DFT results

Calculations on an unsupported (001) nanosheet comprising 6 cationic layers of m-Hf0.5Zr0.5O2 (P21/c) (Hf and Zr in alternate planes, with 1 × (O replaced by 2 F) on each face per 27 Å² cell) with r²SCAN+rVV10 (remark: not checked against measurements) yield a mean QTAIM charge of the cations in cation plane 1 from the surface with the higher vacuum level of 2.69 e, a mean QTAIM charge of the cations in cation plane 2 from the surface with the higher vacuum level of 2.66 e, a mean QTAIM charge of the cations in cation plane 3 from the surface with the higher vacuum level of 2.66 e, a mean QTAIM charge of the cations in cation plane 4 from the surface with the higher vacuum level of 2.66 e, a mean QTAIM charge of the cations in cation plane 5 from the surface with the higher vacuum level of 2.66 e and a mean QTAIM charge of the cations in cation plane 6 from the surface with the higher vacuum level of 2.68 e.
With r²SCAN+rVV10, we obtain for a T-phase (P42/nmc) ZrO2 (001) film with 6 layers of metal ions and vacuum on both sides (indexed on a 3.6 × 3.6 × 5.2 Å cell, with 2 H2O taken up on each face per 26 Å² cell) (remark: not checked against measurements; the film left that phase as it relaxed, and what it became depends on the search) a mean cation q_Bader (cation layer 1 from the surface, two-face average) of 2.66 e, a mean cation q_Bader (cation layer 2 from the surface, two-face average) of 2.67 e and a mean cation q_Bader (cation layer 3 from the surface, two-face average) of 2.67 e.
Calculations on a vacuum-separated HfO2 (010) slab containing 6 cation planes and constructed from the non-centrosymmetric orthorhombic structure (space group Pca2_1) (polar axis c, with 1 HCl taken up on each face per 26 Å² cell) with r²SCAN+rVV10 (remark: not checked against measurements) yield a mean cation q_Bader (cation layer 1 from the surface, two-face average) of 2.60 e, a mean cation q_Bader (cation layer 2 from the surface, two-face average) of 2.65 e and a mean cation q_Bader (cation layer 3 from the surface, two-face average) of 2.66 e.